{"compound": "gas-phase formation of Ru(HCOO)Cl₃ and HCl from RuCl₄ and HCOOH by protonolysis", "method": "r2SCAN-D4//ωB97X-D3(BJ)", "remark": "the same calculation in ωB97M-V missed its lab check on activation energies; a ground state's spin is unsure", "ΔH‡(298 K) relative to separated reactants on the singlet surface [kJ/mol]": 38.0}
{"compound": "ligand-exchange pathway from InF₃ + SiCl(CH₃)₃ to InClF₂ + SiF(CH₃)₃ in the gas phase", "method": "CCSD(T)//ωB97X-D3(BJ)", "remark": "not checked against measurements; its basis overbinds saddles with such heavy atoms, so the barrier is probably too low", "ΔH‡(298 K) relative to separated reactants on the singlet surface [kJ/mol]": -42.6}
{"compound": "the gas-phase ligand exchange BH2Br + SiH4 → BH3 + SiH3Br", "method": "r2SCAN-D4//ωB97X-D3(BJ)", "remark": "not checked against measurements", "ΔH‡(298 K) relative to separated reactants on the singlet surface [kJ/mol]": 36.0}
{"compound": "gas-phase formation of SiCl₂(OCH₃)₂ and HCl from SiCl₃OCH₃ and CH₃OH by protonolysis", "method": "PW6B95-D3(BJ)//ωB97X-D3(BJ)", "remark": "the same calculation in ωB97M-V missed its lab check on activation energies", "ΔH‡(298 K) relative to separated reactants on the singlet surface [kJ/mol]": 57.1}
{"compound": "gas-phase formation of SiH₂IOC(CH₃)(O) and HI from SiH₂I₂ and CH₃C(O)OH by protonolysis", "method": "PBE0-D3(BJ)//ωB97X-D3(BJ)", "remark": "the same calculation in ωB97M-V missed its lab check on activation energies", "ΔH‡(298 K) relative to separated reactants on the singlet surface [kJ/mol]": 37.8}
{"compound": "gas-phase abstraction MoCp2Cl2 + CH3 → MoCp2Cl + CH3Cl", "method": "PW6B95-D3(BJ)//ωB97X-D3(BJ)", "remark": "the same calculation in ωB97M-V missed its lab check on activation energies", "enthalpy barrier at 298 K with respect to the free reactants on the doublet potential energy surface [kJ/mol]": 32.0}
{"compound": "gas-phase formation of WH₂(O)F₂ and HF from WH(O)F₃ and H₂ by protonolysis", "method": "CCSD(T)//ωB97X-D3(BJ) (ωB97X-V for some structures)", "remark": "the same calculation in ωB97M-V missed its lab check on activation energies; its basis overbinds saddles with such heavy atoms, so the barrier is probably too low", "ΔH‡(298 K) relative to separated reactants on the singlet surface [kJ/mol]": 150.6}
{"compound": "gas-phase oxidative addition Ir(EtCp)(CO) + NH3 → IrH(EtCp)(NH2)(CO)", "method": "r2SCAN-D4//ωB97X-D3(BJ)", "remark": "the same calculation in ωB97M-V missed its lab check on activation energies; strong spin-orbit coupling is left out", "ΔH‡(298 K) relative to separated reactants on the singlet surface [kJ/mol]": -48.0}
{"compound": "BBr₃ + GeH₃ → BBr₂ + GeH₃Br (abstraction, gas phase)", "method": "CCSD(T)//ωB97X-D3(BJ)", "remark": "the same calculation in ωB97M-V missed its lab check on activation energies; its basis overbinds saddles with such heavy atoms, so the barrier is probably too low", "enthalpy barrier at 298 K with respect to the free reactants on the doublet potential energy surface [kJ/mol]": 63.8}
{"compound": "the gas-phase abstraction WOF4 + SiCl3 → WOF3 + SiCl3F", "method": "ωB97M-V//ωB97X-D3(BJ)", "remark": "this method missed its lab check on activation energies; strong spin-orbit coupling is left out", "enthalpy barrier at 298 K with respect to the free reactants on the doublet potential energy surface [kJ/mol]": 24.2}
{"compound": "SiH₂I₂ + CF₃ → SiHI₂ + CHF₃ (abstraction, gas phase)", "method": "CCSD(T)//ωB97X-D3(BJ)", "remark": "the same calculation in ωB97M-V missed its lab check on activation energies; its basis overbinds saddles with such heavy atoms, so the barrier is probably too low", "enthalpy barrier at 298 K with respect to the free reactants on the doublet potential energy surface [kJ/mol]": 16.7}
{"compound": "the gas-phase protolysis Ni(CH2CHCH2)2 + CH3CH2OH → Ni(CH2CHCH2)(CH3CH2O) + CH3CHCH2", "method": "PW6B95-D3(BJ)//ωB97X-D3(BJ)", "remark": "the same calculation in ωB97M-V missed its lab check on activation energies; the saddle lies below the separated products", "ΔH‡(298 K) relative to separated reactants on the singlet surface [kJ/mol]": 49.2}
{"compound": "ligand-exchange pathway from SiH₂ICH₂CH₃ + Zn(C₂H₅)₂ to SiH₂(CH₂CH₃)₂ + Zn(C₂H₅)I in the gas phase", "method": "PW6B95-D3(BJ)//ωB97X-D3(BJ)", "remark": "not checked against measurements", "ΔH‡(298 K) relative to separated reactants on the singlet surface [kJ/mol]": 69.3}
{"compound": "gas-phase formation of B(CH₃)₂(OCH₂CH₃) and CH₄ from B(CH₃)₃ and CH₃CH₂OH by protonolysis", "method": "PW6B95-D3(BJ)//ωB97X-D3(BJ)", "remark": "the same calculation in ωB97M-V missed its lab check on activation energies", "ΔH‡(298 K) relative to separated reactants on the singlet surface [kJ/mol]": 77.4}
{"compound": "gas-phase formation of Sn(CH₃O)₂Cl₂ and HCl from Sn(CH₃O)Cl₃ and CH₃OH by protonolysis", "method": "PBE0-D3(BJ)//ωB97X-D3(BJ)", "remark": "the same calculation in ωB97M-V missed its lab check on activation energies; the saddle lies below the separated products", "ΔH‡(298 K) relative to separated reactants on the singlet surface [kJ/mol]": 36.2}
{"compound": "gas-phase insertion reaction of SiF₂ with CrO₂Cl₂ giving CrO₂(SiClF₂)Cl", "method": "ωB97M-V//ωB97X-D3(BJ)", "remark": "this method missed its lab check on activation energies", "ΔH‡(298 K) relative to separated reactants on the singlet surface [kJ/mol]": 16.4}
{"compound": "reaction of CoCl₂ with Si₂H₆ to form Co(SiH₃)Cl and SiH₃Cl in the gas phase", "method": "PW6B95-D3(BJ)//ωB97X-D3(BJ)", "remark": "not checked against measurements", "H(TS) − H(separated reactants) at 298 K on the quartet path [kJ/mol]": 63.2}
{"compound": "gas-phase abstraction reaction between V(N(CH₃)₂)4 and hydrogen atoms producing V(CH₃NCH₂)(N(CH₃)₂)3 plus H₂", "method": "PBE0-D3(BJ)//ωB97X-D3(BJ)", "remark": "the same calculation in ωB97M-V missed its lab check on activation energies", "transition-state enthalpy relative to the separated reactants at 298 K for the triplet pathway [kJ/mol]": -6.8}
{"compound": "gas-phase silylation MoH2(EtCp)2 + SiH4 → MoH(EtCp)2(SiH3) + H2", "method": "PW6B95-D3(BJ)//ωB97X-D3(BJ)", "remark": "not checked against measurements", "ΔH‡(298 K) relative to separated reactants on the singlet surface [kJ/mol]": 177.6}
{"compound": "gas-phase abstraction Mo(N(CH₃)₂)4 + CH₃ → Mo(CH₃NCH₂)(N(CH₃)₂)3 + CH₄", "method": "PBE0-D3(BJ)//ωB97X-D3(BJ)", "remark": "the same calculation in ωB97M-V missed its lab check on activation energies", "enthalpy barrier at 298 K with respect to the free reactants on the doublet potential energy surface [kJ/mol]": -12.9}
{"compound": "the gas-phase protolysis GeH4 + CH3CH(CH3)OH → GeH3OCH(CH3)2 + H2", "method": "PBE0-D3(BJ)//ωB97X-D3(BJ)", "remark": "the same calculation in ωB97M-V missed its lab check on activation energies", "ΔH‡(298 K) relative to separated reactants on the singlet surface [kJ/mol]": 165.9}
{"compound": "gas-phase formation of AlFI₂ and HF from AlF₂I and HI by protonolysis", "method": "CCSD(T)//ωB97X-D3(BJ)", "remark": "the same calculation in ωB97M-V missed its lab check on activation energies; the saddle lies below the separated products; its basis overbinds saddles with such heavy atoms, so the barrier is probably too low", "ΔH‡(298 K) relative to separated reactants on the singlet surface [kJ/mol]": 4.6}
{"compound": "gas-phase protolysis Cu(P(CH3)3)Cp + HCl → Cu(P(CH3)3)Cl + CpH", "method": "PW6B95-D3(BJ)//ωB97X-D3(BJ)", "remark": "the same calculation in ωB97M-V missed its lab check on activation energies", "ΔH‡(298 K) relative to separated reactants on the singlet surface [kJ/mol]": 1.0}
{"compound": "ligand-exchange pathway from TaH(CH₃)₃Cl + SiH₄ to TaH₂(CH₃)₃ + SiH₃Cl in the gas phase", "method": "ωB97M-V//ωB97X-D3(BJ)", "remark": "not checked against measurements; the saddle lies below the separated products", "ΔH‡(298 K) relative to separated reactants on the singlet surface [kJ/mol]": 84.1}
{"compound": "the gas-phase protolysis MoCl4 + PH3 → Mo(PH2)Cl3 + HCl", "method": "PW6B95-D3(BJ)//ωB97X-D3(BJ)", "remark": "the same calculation in ωB97M-V missed its lab check on activation energies", "transition-state enthalpy relative to the separated reactants at 298 K for the triplet pathway [kJ/mol]": 87.3}
{"compound": "the gas-phase ligand exchange RuOF4 + Zn(C2H5)2 → RuO(C2H5)F3 + Zn(C2H5)F", "method": "ωB97M-V//ωB97X-D3(BJ) (ωB97X-V for some structures)", "remark": "not checked against measurements; a lower saddle may exist", "ΔH‡(298 K) relative to separated reactants on the singlet surface [kJ/mol]": -15.2}
{"compound": "SiCl(CH₃)₃ + GeH₃ → Si(CH₃)₃ + GeH₃Cl (abstraction, gas phase)", "method": "PBE0-D3(BJ)//ωB97X-D3(BJ)", "remark": "the same calculation in ωB97M-V missed its lab check on activation energies", "enthalpy barrier at 298 K with respect to the free reactants on the doublet potential energy surface [kJ/mol]": 97.7}
{"compound": "gas-phase formation of B(OH)₃ and HCl from BCl(OH)₂ and H₂O by protonolysis", "method": "ωB97M-V//ωB97X-D3(BJ)", "remark": "this method missed its lab check on activation energies", "ΔH‡(298 K) relative to separated reactants on the singlet surface [kJ/mol]": 45.1}
{"compound": "the gas-phase protolysis VOCl3 + H2O2 → VO(OOH)Cl2 + HCl", "method": "CCSD(T)//ωB97X-D3(BJ)", "remark": "the same calculation in ωB97M-V missed its lab check on activation energies; its basis overbinds saddles with such heavy atoms, so the barrier is probably too low", "ΔH‡(298 K) relative to separated reactants on the singlet surface [kJ/mol]": 44.5}
{"compound": "gas-phase formation of BClF₂ and HCl from BCl₂F and HF by protonolysis", "method": "PW6B95-D3(BJ)//ωB97X-D3(BJ)", "remark": "the same calculation in ωB97M-V missed its lab check on activation energies", "ΔH‡(298 K) relative to separated reactants on the singlet surface [kJ/mol]": 50.8}
{"compound": "ligand-exchange pathway from ReCl₅ + Zn(C₂H₅)₂ to Re(C₂H₅)Cl₄ + Zn(C₂H₅)Cl in the gas phase", "method": "PBE0-D3(BJ)//ωB97X-D3(BJ) (ωB97X-V for some structures)", "remark": "not checked against measurements; strong spin-orbit coupling is left out", "transition-state enthalpy relative to the separated reactants at 298 K for the triplet pathway [kJ/mol]": -20.5}
{"compound": "gas-phase protolysis Pt(acac)2 + CH3CH(CH3)OH → Pt(CH3CH(CH3)O)(acac) + Hacac", "system": "Hacac: acetylacetone (enol), acac: acetylacetonate", "method": "r2SCAN-D4//ωB97X-D3(BJ)", "remark": "the same calculation in ωB97M-V missed its lab check on activation energies; the saddle lies below the separated products", "ΔH‡(298 K) relative to separated reactants on the singlet surface [kJ/mol]": 99.4}